Calculated properties

Al3 C1 N1 P2 Si1 (Cm); WC (remark: doubtful: it includes the strain energy of another functional's geometry); energy per atom referenced to the Pm-ordered phase with 62% unlike pairs 154.2 meV per atom